Computed values

Crystal, Symmetry, Theory, Remark, Excess enthalpy over a mechanical mixture of P-62m ThTl2F6 and P-62m ThIn2F6 [meV per atom]
F6 In1 Th1 Tl1, No. 174, DFT (r2SCAN), doubtful: the cell and its end members may not have kept one structure, -0.334